Computed values

crystal, space group, system, theory, substitution energy [eV]
monoclinic KLaTi2O6, No. 12, "F atom occupying an O lattice site (F_O) (4-fold site), on 1 of 18 sublattice sites", DFT-r2SCAN, 0.50
rhombohedral TiCo2Al2, No. 160, "Ga atom occupying a Co lattice site (Ga_Co) (next to 6 Al and 6 Co), on 1 of 14 sublattice sites", PET-OMat-S (machine-learned potential), 0.43